Calculated properties

Q: What does r²SCAN+rVV10 give for SiMe3(NHSiMe3) adsorbed on a free sheet of graphene (0.77 intact molecules per nm²)?
A: The closest nonbonded contact between adsorbate H and surface C is 2.73 angstrom.